According to r2SCAN+rVV10, the reaction Ge-H* + AlMe3 → Ge-AlMe2* + CH4 (ligand exchange on a hydrogen-ended surface) on Ge(111) surface with every top-layer Ge atom singly H-terminated (periodic surface cell, 1.25 nm²) (remark: not checked against measurements) has an activation energy with respect to the adsorbed reactant of 0.80 eV, a transition-state energy relative to the separated reactants of 0.35 eV, a reverse activation barrier measured from the adsorbed final state of 1.45 eV and an overall barrier height, largest energy difference between any state and a later, higher one, counting desorption of 0.80 eV.

According to optB86b-vdW on r2SCAN geometries, interstitial Mn (Mn$_\text{i}$) diffusion in RhSi (Pnma) (lattice parameters b < a < c) (remark: not checked against measurements) has a migration energy along [010] of 1.13 eV, an activation energy for migration within the (100) plane of 1.25 eV, a 3D migration barrier of 1.82 eV and a highest saddle-point energy along the Mn diffusion path relative to bulk Mn of 3.65 eV.

At the PBEsol on r2SCAN geometries level, Pt migration by the vacancy mechanism in Ti2AlN (P63/mmc) (on Al's site, paired with a vacancy of Al) (remark: the same calculation in r2SCAN missed its lab check; diffusion in real samples may be far faster) shows an E$_{a}$ for diffusion, equilibrium c$_{v}$, vs. bulk Al of 3.99 eV.

At the r2SCAN meta-GGA level, an O atom (bonded to 1 In and 2 Ga; 2.81 Å from the defect) at an O vacancy (charge 0; the missing O was bonded to 3 Ga; nearest metals Ga at 1.5 Å, Ga at 1.6 Å, Ga at 2.6 Å, Ga at 3.5 Å and Zn at 3.5 Å) in amorphous In-Ga-Zn oxide (In:Ga:Zn = 1:4:1) (remark: such values missed their lab check; a learned potential made the glass) shows a ¹⁷O NMR quadrupolar coupling parameter C_Q of 5.23 MHz and an EFG tensor asymmetry of 0.78.

At the r2SCAN+rVV10 level, ZrO$_{2}$ (Pca2₁) doped with Ce at 6.25% of the cation sublattice (epitaxially strained to the (001) plane of the polar phase at +2% biaxial strain, in its own lowest-energy orientation, single Zr$_{30}$Ce$_{2}$O$_{64}$ SQS) shows an ECN of Ce of 6.7, a mean Ce bond length of 2.278 Å, an ECN of Zr of 6.6, a mean Zr bond length of 2.155 Å, an ECN of O of 3.3 and a mean O bond length of 2.161 Å.

At the HSE06 hybrid DFT level, Ga on Zr's site in monoclinic ZrO2 (P21/c) (charge +1, spin 1, about C1 symmetry, nucleus: Ga with 5 O at 1.89 to 2.13 Å, part of the defect, 2.13 Å from the atom with the most spin) (remark: a lower, rearranged state exists; the isotropic part lacks core polarization) shows a gallium-69 hyperfine parameter along the principal axis of weakest coupling of -46.7 MHz, a gallium-69 hyperfine parameter along the principal axis of second-strongest coupling of -47.9 MHz and a ⁶⁹Ga principal hyperfine coupling constant (largest in magnitude) of -48.8 MHz.

According to LC-ωPBE-D3(BJ)/SMD//B3LYP-D4 with no outer waters, the aqueous conversion of [WO2(C3H3O4)2(H2O)] (distorted octahedral, singlet, ligand bound by 3 carboxyl O, protonated at carboxyl O ×2) to [WO2(C3H3O4)(C3H4O4)(OH)] (octahedral, singlet, ligand bound by 3 carboxyl O, protonated at carboxyl O ×3) (balanced by liquid water; ligand, in any protonation state: malonate) (remark: not checked against measurements) has a ΔG° at 25 °C of -12.9 kJ/mol.

At the r2SCAN on HSE06 geometries level, a vacancy–H defect pair (V$_\text{B}$–H$_\text{i}$) in BN (F$\bar{4}$3m) (charge +1, spin 3/2, about C3v symmetry, nucleus: B with 4 N at 1.53 to 1.57 Å, 1.53 Å from the atom with the most spin, mean of 6 alike) (remark: a state with opposed spins is lower; not HSE06's ground state) shows an e²qQ/h for ¹¹B of 0.28 MHz and a site spin magnetisation (Voronoi-cell integration) of -0.008 electrons.

According to a mean-field microkinetic model on RPBE//rev-vdW-DF2 (worse than guessing on published processes), thermal atomic layer deposition of Ir on Ir(100) from IrF$_{6}$ and CH$_{3}$OH, with IrF$_{6}$ dosed first (doses: 10 Pa for 2 s then 100 Pa for 10 s, with 5 s purges) (remark: this model missed its lab check; saturation is unsure, as dense layers rebuild the surface; etching; that may be false, as this functional puts deposition too far uphill; etching may be this functional's error) has a net Ir loading per cycle at T = 200 °C of -12 atoms/nm², a net Ir loading per cycle at T = 300 °C of -12 atoms/nm² and a net Ir loading per cycle at T = 400 °C of -12 atoms/nm².

According to rev-vdW-DF2, the band of the C-C stretch of CH bonded to two C and Ru (the lower in wavenumber of 2 such; one mode per cell) at the reacting site before the step O-Ru(C5H5)(CO)2* + H2O → O-Ru(OH)(CO)2* + CpH (earlier: RuCpEt(CO)2 binds at O-H and loses Et as C2H6) on Q³ α-cristobalite SiO$_{2}$(101) surface (4.9 SiOH nm⁻²) (supercell cross-section 1.6 nm²) (remark: such values missed their lab check in r2SCAN+rVV10) has a vibrational frequency in the harmonic approximation of 1105 1/cm.

At the r2SCAN meta-GGA level, a substitutional B impurity at the Ge site (BGe) in alpha-quartz GeO$_{2}$ (spin state with total moment 2 μB for defect charge +1 and 1 μB for defect charge 0, metastable form of the defect at charge 0) (remark: the same atoms are lower as another defect) shows a ΔQ (+1/0) of 3.35 amu^½ Å and a ΔR$_{max}$ between charge states +1 and 0 of 0.30 Å.

At the LAK on r2SCAN geometries level, a hydroxyl's H at interstitial H (charge +1) in a-InGaZnO$_{4}$ obtained at a quenching rate of 270 K ps⁻¹ (remark: such values missed their lab check, which had only other elements; a learned potential made the glass; some sites include a lasting rearrangement of the glass) shows an absolute ²H quadrupole coupling constant C_Q, averaged over the 6 sites where the attached O is coordinated by 1 In and 2 Zn of 0.246 MHz.